Calculated properties

Q: What does r2SCAN meta-GGA give for AuPdSr2 [P2_1/m, monoclinic]?
A: The volume is 28.4 A^3/atom.

Task: estimate the r2SCAN meta-GGA result for NiRu2Sc6 [Fmmm, orthorhombic].
Answer: volume 19.6 A^3/atom

Q: What does r2SCAN meta-GGA give for Nb2NiAs [P21/m]?
A: The volume is 15.4 A^3/atom.

Q: What does r²SCAN+rVV10 give for C12H6HgI2N2O2 [Cc, monoclinic]?
A: The volume is 13.7 A^3/atom.

Task: estimate the r²SCAN+rVV10 result for PdPmSb [F-43m, cubic].
Answer: volume 24.6 A^3/atom

Q: What does r2SCAN meta-GGA give for InSbF6 [C2/m]?
A: The volume is 17.9 A^3/atom.

Q: What does r2SCAN meta-GGA give for CuGeSr [P-6m2, hexagonal]?
A: The volume is 23.3 A^3/atom.

Q: What does r2SCAN meta-GGA give for KNa2O2Pt [Pnnm, orthorhombic]?
A: The volume is 17.9 A^3/atom.